DFT results

When the reaction [C6H5N]H* + Ta(NMe2)5 → [C6H5N]Ta(NMe2)4* + HNMe2 (Ta(NMe2)5 = pentakis(dimethylamido)tantalum) at a full inhibitor layer of aniline (bound by aniline → C6H6N* + ½ H2; 5.4 per nm²) on pristine Cu(111) (1.48 nm² cell, gas at 10 Pa) is calculated with transition-state theory on optB88-vdW//r2SCAN+rVV10 (remark: not checked against measurements; a lower path may exist; an inhibitor lifts off the surface, over an unknown barrier; from a constrained structure, not a true saddle; includes a rearrangement of the surface; its electronic state is in doubt; the final products' energy is unknown; with estimated vibrations), the log10 of net reaction events per site per second at 150 °C, disregarding competing reactions is -93.6, the log10 of net reaction events per site per second at 250 °C, disregarding competing reactions is -76.1 and the log10 of net reaction events per site per second at 350 °C, disregarding competing reactions is -64.1.
We ran rev-vdW-DF2//r2SCAN+rVV10 on the reaction [C4H9O3P]H* + Hf(NMe2)4 → [C4H9O3P]Hf(NMe2)3* + HNMe2 (Hf(NMe2)4 = tetrakis(dimethylamido)hafnium) at a full inhibitor layer of butylphosphonic acid (bound by BuPO3H2 → PC4H10O3* + ½ H2; 5.4 per nm²), less one molecule per cell, on pristine Co(0001) (1.47 nm² cell) (remark: not checked against measurements) and found that its energy change of reaction from isolated reactants to adsorbed products is 1.43 eV and its overall reaction energy, separated reactants to separated products is 1.02 eV.
We ran rev-vdW-DF2//r2SCAN+rVV10 on the reaction HfCl4 → HfCl3* + Cl* at a full inhibitor layer of benzotriazole (bound by benzotriazole + OH* → C6H4N3* + H2O; 4.2 per nm²), less one molecule per cell, on amorphous HfO2 surface bearing 6.7 OH groups per nm² (1.19 nm² cell) (remark: not checked against measurements; from a constrained structure, not a true saddle; one patch of a glass that a learned potential made; the top may be a constrained point on the way into the layer) and found that its apparent activation energy relative to the separated reactants is -0.16 eV and its change in transition-state energy due to the inhibitor (inhibited − uninhibited, most favorable site on each) is 1.61 eV.
When the reaction O-H* + Mo(PhEt)2 → O-Mo(PhEt)(PhEt·H)* (Mo(PhEt)2 = bis(ethylbenzene)molybdenum) on β-Si3N4(0001) with mixed OH/NH termination (6.0 and 6.0 groups per nm², respectively) (1.50 nm² cell) is calculated with ωB97M-V//r2SCAN+rVV10 (remark: r2SCAN+rVV10 missed its lab check on barriers; a lower path may exist; the slab has a lower form), the activation energy from the adsorbed state is 1.66 eV and the apparent activation energy relative to the separated reactants is 0.63 eV.
We ran r2SCAN+rVV10 on the reaction Ge-H* + SnCl4 → Ge-SnCl3* + HCl on Ge(100)-(2×1), with one H on each dimer atom (1.28 nm² cell) (remark: this method missed its lab check on barriers; an approximate top, which may be no true saddle) and found that its activation energy from the adsorbed state is 1.09 eV and its apparent activation energy relative to the separated reactants is 0.65 eV.
We ran r2SCAN+rVV10 on triisobutylaluminium adsorbed on a full inhibitor layer of (dimethylamino)trimethylsilane (bound by SiMe3(NMe2) → SiC5H14N* + ½ H2; 2.0 per nm²) on bare W(110) (1.48 nm² cell) and found that its d_min(Al_molecule–C_inhibitor) is 2.63 angstrom, its height of the precursor Al atom above the topmost heavy atom of the undisturbed layer is 1.9 angstrom and its Bader charge of the adsorbate is -0.01 e.
When the reaction [C4H3S]* + Mo(CO)6 → [C4H3S]Mo(CO)5* + CO at a full inhibitor layer of thiophene (bound by thiophene → C4H3S* + ½ H2; 3.9 per nm²) on pristine (100) surface of TiN (1.78 nm² cell) is calculated with rev-vdW-DF2//r2SCAN+rVV10 (remark: not checked against measurements; other bonds change too), the energy change of reaction from isolated reactants to adsorbed products is 0.88 eV and the overall reaction energy, separated reactants to separated products is 0.69 eV.
When the reaction Ru(tmm)(CO)3 → Ru(tmm)(CO)2* + CO (Ru(tmm)(CO)3 = tricarbonyl(trimethylenemethane)ruthenium) on α-cristobalite SiO2(101) with 4.9 Q³ silanols per nm² (1.63 nm² cell, gas at 10 Pa) is calculated with transition-state theory on optB88-vdW//r2SCAN+rVV10 (remark: r2SCAN+rVV10 missed its lab check on sticking probabilities; a lower path may exist), the Arrhenius parameter E_a for the rate constant from the adsorbed state at 250 °C is 1.58 eV, the common logarithm of the forward reaction rate coefficient (per second, from the adsorbed state) at 250 °C is -2.4, the common logarithm of the rate coefficient for the reverse process (per second) at 250 °C is 10.5 and the lg of the reactive collision probability at the surface at 250 °C is -13.4.
When the reaction WOCl4 → WOCl3* + Cl* at a full inhibitor layer of aniline (bound by aniline + OH* → C6H6N* + H2O; 4.5 per nm²) on amorphous Al2O3 surface bearing 7.2 OH groups per nm² (1.11 nm² cell, gas at 10 Pa) is calculated with transition-state theory on rev-vdW-DF2//r2SCAN+rVV10 (remark: not checked against measurements; from a constrained structure, not a true saddle; one patch of a glass that a learned potential made; the slab has a lower form; with estimated vibrations), the common logarithm of the forward reaction rate coefficient (per second, from the adsorbed state) at 400 °C is -22.3.
When the reaction Hf(NMe2)4 → C8H23HfN4* + H* (by C-H scission; Hf(NMe2)4 = tetrakis(dimethylamido)hafnium) on pristine Ir(111) (1.02 nm² cell, gas at 10 Pa) is calculated with transition-state theory on optB88-vdW//r2SCAN+rVV10 (remark: r2SCAN+rVV10 missed its lab check on sticking probabilities; assumes that the H is carried off; crowded by its periodic images), the log10 of net reaction events per site per second at 150 °C, disregarding competing reactions is 1.8, the log10 of net reaction events per site per second at 250 °C, disregarding competing reactions is 3.7, the log10 of net reaction events per site per second at 350 °C, disregarding competing reactions is 4.0 and the log10 of net reaction events per site per second at 450 °C, disregarding competing reactions is 4.0.
When the reaction Ge-H* + MoCl5 → Ge-MoCl4* + HCl at a full inhibitor layer of (dimethylamino)trimethylsilane (bound by SiMe3(NMe2) + H* → SiC3H9* + C2H7N; 3.3 per nm²) on Si0.5Ge0.5(100), with OH on each dimer's Si and H on its Ge, on alternate sides of the row (1.22 nm² cell) is calculated with rev-vdW-DF2//r2SCAN+rVV10 (remark: not checked against measurements; an electron may have moved between the precursor and the surface; from a constrained structure, not a true saddle; one random arrangement of the alloy), the apparent activation energy relative to the separated reactants is 3.41 eV, the activation energy from the adsorbed state is 4.10 eV and the change in transition-state energy due to the inhibitor (inhibited − uninhibited, most favorable site on each) is 4.03 eV.
When tricarbonyl(trimethylenemethane)ruthenium adsorbed on a full inhibitor layer of (dimethylamino)dimethyl(octyl)silane (bound by SiMe2(nOct)(NMe2) → SiC12H28N* + ½ H2; 1.9 per nm²), less one molecule per cell, on bare Ru(0001) (1.57 nm² cell, gas at 10 Pa) is calculated with transition-state theory on optB88-vdW//r2SCAN+rVV10 (remark: not checked against measurements; it binds more strongly between the inhibitors; the reference layer relaxed to a lower form; with estimated vibrations), the log10 of the equilibrium fractional coverage by the intact molecule at 250 °C, ignoring reactions is -9.0.
We ran RPBE//r2SCAN+rVV10 on the reaction MoO2Cl2 → MoO2Cl* + Cl* on NiSi(010) (bare, space group Pnma, shortest axis b) (1.13 nm² cell) (remark: r2SCAN+rVV10 missed its lab check on barriers; a higher saddle may lie on the way; a structure isn't fully relaxed; includes a rearrangement of the surface; its electronic state is in doubt; the adsorbed molecule has a nearly broken bond; the path was followed in a higher electronic state; the saddle may be that of another motion; the slab has a lower form) and found that its activation energy from the adsorbed state is 1.21 eV.
We ran r2SCAN+rVV10 on the reaction C2H3O2* → CH3* + CO2 at a full inhibitor layer of acetic acid (bound by AcOH + OH* → C2H3O2* + H2O; 3.8 per nm²) on OH-terminated disordered RuO2 layer on Ru(0001) at 3.8 OH/nm², modelling native ruthenium oxide (1.57 nm² cell) (remark: this method missed its lab check on layers' densities and losses; a higher saddle may lie on the way; a structure isn't fully relaxed; its electronic state is in doubt; one patch of a glass that a learned potential made) and found that its energy barrier to reaction is 2.25 eV.
We ran transition-state theory on r2SCAN+rVV10 on the reaction HfCl4 → HfCl3* + Cl* at a full inhibitor layer of aniline (bound by aniline → C6H6N* + ½ H2; 3.9 per nm²), less one molecule per cell, on bare c-TaN(100) (distorted) (1.54 nm² cell, gas at 10 Pa) (remark: not checked against measurements; its electronic state is in doubt; the ideal slab's distortion is peculiar to this cell; with estimated vibrations) and found that its Arrhenius parameter E_a for the rate constant from the adsorbed state at 250 °C is 0.96 eV, its base-10 logarithm of the Arrhenius A factor for reaction from the adsorbed precursor state in s⁻¹ at 250 °C is 13.1, its common logarithm of the forward reaction rate coefficient (per second, from the adsorbed state) at 250 °C is 3.9, its common logarithm of the rate coefficient for the reverse process (per second) at 250 °C is 4.1 and its log10(forward TOF / s⁻¹) at 250 °C, without the back reaction is 3.7.
When MoO2Cl2 adsorbed on a full inhibitor layer of phenylphosphonic acid (bound by PhPO3H2 → PC6H6O3* + ½ H2; 2.0 per nm²) on pristine Mo(110) (1.54 nm² cell, gas at 10 Pa) is calculated with transition-state theory on r2SCAN+rVV10 (remark: not checked against measurements; with estimated vibrations), the log10 of the equilibrium fractional coverage by the intact molecule at 400 °C, ignoring reactions is 0.0.
We ran optB88-vdW//r2SCAN+rVV10 on tricarbonyl(2,3-dimethylbutadiene)ruthenium adsorbed on bare NiAl(110) (0.92 nm² cell) (remark: not checked against measurements; the adsorbed molecule has a nearly broken bond) and found that its energy change on adsorption of the intact molecule (negative if bound) is -1.17 eV.
We ran transition-state theory on rev-vdW-DF2//r2SCAN+rVV10 on H2O adsorbed on a full inhibitor layer of butanal (bound by butanal → C4H7O* + ½ H2; 5.4 per nm²) on pristine Pt(111) (1.67 nm² cell, gas at 10 Pa) (remark: r2SCAN+rVV10 missed its lab check on layers' densities and losses) and found that its log10 of the equilibrium fractional coverage by the intact molecule at 250 °C, ignoring reactions is -11.6.
We ran transition-state theory on r2SCAN+rVV10 on the reaction O-H* + MoCl5 → O-MoCl4* + HCl on Si(100)-(2×1), with one OH and one H on each dimer, and every OH on the same side of the row (1.18 nm² cell, gas at 10 Pa) (remark: this method missed its lab check on sticking probabilities; a lower, reacted state exists; other bonds change too) and found that its common logarithm of the rate coefficient for the reverse process (per second) at 250 °C is 11.0 and its lg of the reactive collision probability at the surface at 250 °C is 0.0.
We ran r2SCAN+rVV10 on the reaction [C4H8O]H* + MoCl5 → [C4H8O]MoCl4* + HCl at a full inhibitor layer of butanal (bound by butanal + H* → C4H9O*; 3.0 per nm²), less one molecule per cell, on hydroxylated monoclinic ZrO2(-111) facet bearing 4.5 bridging OH groups per square nanometer (1.33 nm² cell) (remark: not checked against measurements; other bonds change too) and found that its apparent activation energy relative to the separated reactants is -1.13 eV, its activation energy from the adsorbed state is 0.47 eV and its overall reaction energy, separated reactants to separated products is -1.91 eV.
When tricarbonyl(trimethylenemethane)ruthenium adsorbed on H-passivated 4H-SiC(0001) with one H atom per top-layer Si (0.98 nm² cell, gas at 10 Pa) is calculated with transition-state theory on optB88-vdW//r2SCAN+rVV10 (remark: not checked against measurements; on the hexagonally stacked one of this polytype's two terraces), the log10 of the equilibrium fractional coverage by the intact molecule at 250 °C, ignoring reactions is -9.2.
When the reaction MoO2Cl2 → MoO2Cl* + Cl* at a full inhibitor layer of butylphosphonic acid (bound by BuPO3H2 → PC4H10O3* + H*; 2.8 per nm²) on wurtzite-structure (B4) CoO(0001) with 5.7 bridging OH per nm², standing in for the native oxide of cobalt (1.40 nm² cell, gas at 10 Pa) is calculated with transition-state theory on optB88-vdW//r2SCAN+rVV10 (remark: not checked against measurements; the product can fall back, so it assumes a further step that takes 1 s; this method nearly closes the oxide's gap; with estimated vibrations), the log10 of net reaction events per site per second at 250 °C, disregarding competing reactions is -4.8, the log10 of net reaction events per site per second at 400 °C, disregarding competing reactions is -6.7 and the log10 of net reaction events per site per second at 550 °C, disregarding competing reactions is -7.8.